Simulation summary

RbNaHfO3 (Cmcm, orthorhombic)
functional: r²SCANh
ΔH_f: -2.55 eV/atom